DFT results

bare Si(100) in the p(2×2) buckled-dimer reconstruction, surface Si atom (bonded to 3 Si, and to O of the adsorbate; 0.3 Å below the adsorbate-free surface's top heavy atom) beside intact adsorbed Co(CO)3(NO), coverage 0.85 per nm² | HSE06 ΔSCF on r2SCAN+rVV10 geometries (remark: its lab check passed, but had no case like this) | Si 2p3/2 XPS binding energy referred to the vacuum level of the surface before adsorption and calibrated to a single measured peak: 105.06 eV | Si 2p3/2 binding energy shift relative to the substrate peak: 0.77 eV
α-cristobalite SiO2(101) with 4.9 single silanols per nm², Si atom (in C2H8NSi; bonded to 2 H and N, and to O of the surface) of the adsorbed product of the step O-SiH(NMe2)2* → O-SiH2(NMe2)* + MeN=CH2 (earlier: SiH(NMe2)3 binds at O-H and loses NMe2 as HNMe2), coverage 0.61 per nm² | PBEsol ΔSCF on r2SCAN+rVV10 geometries (remark: its lab check passed, but had no case like this; the product may have lower forms) | Si 2p3/2 XPS binding energy referred to the vacuum level of the surface before adsorption and calibrated to a single measured peak: 107.44 eV | Si 2p3/2 binding energy shift relative to the substrate peak: -0.96 eV